Simulation summary

Cd3HgZnTe5 in Cm, no. 8 | GGA-PBE | reciprocal of the direction-averaged inverse hole effective mass: 0.122 m_0
SnSi3O8 in Immm, no. 71 | GGA-PBE | reciprocal of the direction-averaged inverse hole effective mass: 1.397 m_0 | polycrystalline shear modulus in the Voigt-Reuss-Hill approximation: 141.8 GPa | VRH-averaged elastic modulus E: 353.6 GPa | isotropic Poisson ratio (VRH): 0.246 | vL (polycrystal): 9.186 km s⁻¹
NaCl | GGA-PBE | reciprocal of the direction-averaged inverse hole effective mass: 1.291 m_0
Pb6W2O10Br3Cl in Amm2, no. 38 | GGA-PBE | reciprocal of the direction-averaged inverse hole effective mass: 0.973 m_0
HfSe2, isolated sheet | r²SCAN | reciprocal of the direction-averaged inverse hole effective mass: 0.198 m_0
MgZnO2 in P3m1, +3% biaxial strain in the (0001) plane, other dimensions held | revPBE | reciprocal of the direction-averaged inverse hole effective mass: 0.728 m_0 | elastic strain energy: 18.17 meV atom⁻¹ | half-trace of the in-plane stress tensor (compression negative): 7.183 GPa
ZrSi3O8 in C2/m, no. 12 | revTPSS | reciprocal of the direction-averaged inverse hole effective mass: 1.574 m_0
hexagonal InGaO3 in P63/mmc, no. 194, biaxially strained by -1% in the (0001) plane | rev-vdW-DF2 (remark: doubtful) | reciprocal of the direction-averaged inverse hole effective mass: 1.701 m_0
ScTlS2 in P63/mmc, no. 194, applied [0001]–[1-100] shear of +5.4% | GGA-PBEsol | reciprocal of the direction-averaged inverse hole effective mass: 0.304 m_0 | elastic strain energy: 5.962 meV atom⁻¹ | shear stress: 1.535 GPa
Tl3AsS3 in R3m, no. 160, applied [0001]–[11-20] shear of +6.75% | GGA-PBEsol | reciprocal of the direction-averaged inverse hole effective mass: 0.369 m_0 | elastic strain energy: 2.584 meV atom⁻¹ | shear stress: 0.470 GPa
Sc2In2AlN5 in R3m, no. 160, [0001] axis strained uniaxially by -0.75% | LAK (remark: doubtful: the k-points may have missed a band edge, or a crossing of bands) | reciprocal of the direction-averaged inverse hole effective mass: 0.614 m_0
Ge3SiO8 in P2/m, no. 10, biaxially strained by +2.4% in the (010) plane | PW91 | reciprocal of the direction-averaged inverse hole effective mass: 1.383 m_0
GeSi2N4 in Pm, -2.25% biaxial strain in the (010) plane | GGA-PBE | reciprocal of the direction-averaged inverse hole effective mass: 1.123 m_0 | half-trace of the in-plane stress tensor (compression negative): -11.26 GPa
InGaAl2P4 in Cm, no. 8 | r²SCAN | reciprocal of the direction-averaged inverse hole effective mass: 0.304 m_0
K3TiF7 in P4/mbm, no. 127 | GGA-PBEsol (remark: doubtful) | reciprocal of the direction-averaged inverse hole effective mass: 6.438 m_0
ScGa2AlO6 in Cm, no. 8, biaxially strained by -1.5% in the (100) plane | LAK (remark: doubtful) | reciprocal of the direction-averaged inverse hole effective mass: 2.423 m_0
GeSi4 in R3m, no. 160, [11-20] axis strained uniaxially by -1.5% | GGA-PBEsol (remark: doubtful: the gap is so narrow that the bands may be inverted) | reciprocal of the direction-averaged inverse hole effective mass: 0.189 m_0
NaLiNb2O6 in R3, no. 146, +3.6% biaxial strain in (0001), no Poisson relaxation | GGA-PBEsol (remark: doubtful) | reciprocal of the direction-averaged inverse hole effective mass: 2.750 m_0
CdZn3SSe3 in R3m, no. 160 | GGA-PBEsol | reciprocal of the direction-averaged inverse hole effective mass: 0.243 m_0 | polycrystalline shear modulus in the Voigt-Reuss-Hill approximation: 24.92 GPa | VRH-averaged elastic modulus E: 66.20 GPa | elastic stiffness constant C11: 103.4 GPa | elastic stiffness constant C12: 46.29 GPa
CuAlSiO4 in I212121, at 3 GPa | rev-vdW-DF2 (remark: doubtful) | reciprocal of the direction-averaged inverse hole effective mass: 5.140 m_0
CaHgOS in P63mc, no. 186 | GGA-PBEsol | reciprocal of the direction-averaged inverse hole effective mass: 0.376 m_0 | polycrystalline shear modulus in the Voigt-Reuss-Hill approximation: 20.35 GPa | VRH-averaged elastic modulus E: 55.61 GPa | elastic stiffness constant C11: 104.0 GPa | elastic stiffness constant C12: 55.81 GPa
α-Bi2SeO5, biaxially strained by -4.5% in the (100) plane | rev-vdW-DF2 | reciprocal of the direction-averaged inverse hole effective mass: 1.659 m_0 | elastic strain energy: 24.80 meV atom⁻¹ | half-trace of the in-plane stress tensor (compression negative): -5.335 GPa
Ge2HfTiO6 in I4mm, at 6 GPa | r²SCAN | reciprocal of the direction-averaged inverse hole effective mass: 0.613 m_0
ZnCl2 in Ibam | PBE+D3(BJ) (remark: doubtful) | reciprocal of the direction-averaged inverse hole effective mass: 1.202 m_0
norsethite BaMgC2O6 in R-3c, no. 167, at 8 GPa | GGA-PBEsol | reciprocal of the direction-averaged inverse hole effective mass: 2.345 m_0
Y2ScAlO6 in P4/mmm, no. 123 | SCAN (remark: doubtful) | reciprocal of the direction-averaged inverse hole effective mass: 0.728 m_0
Al4As3Sb in Pmm2, no. 25 | PBEsol+D3 (remark: doubtful) | reciprocal of the direction-averaged inverse hole effective mass: 0.348 m_0
GaAlAs2 in P3m1, no. 156, biaxially strained by +3.6% in the (0001) plane | r²SCAN | reciprocal of the direction-averaged inverse hole effective mass: 0.171 m_0 | elastic strain energy: 29.93 meV atom⁻¹ | half-trace of the in-plane stress tensor (compression negative): 5.544 GPa
Rb2AgSbCl6 in Fm-3m | r²SCAN | reciprocal of the direction-averaged inverse hole effective mass: 0.387 m_0
BaSrF2Cl2 in Imma, no. 74, ε = +1.5% along [001], all other strain components zero | r²SCAN | reciprocal of the direction-averaged inverse hole effective mass: 1.800 m_0 | elastic strain energy: 0.645 meV atom⁻¹ | longitudinal stress in uniaxial tension (+) or compression (−): 0.951 GPa
Ga4TeSe2S in R3m, no. 160, biaxially strained by +1.2% in the (0001) plane | PBE+D3(BJ) | reciprocal of the direction-averaged inverse hole effective mass: 0.183 m_0 | elastic strain energy: 2.040 meV atom⁻¹ | half-trace of the in-plane stress tensor (compression negative): 1.177 GPa
PbBi2SnO6 in R3, no. 146 | LDA | reciprocal of the direction-averaged inverse hole effective mass: 1.314 m_0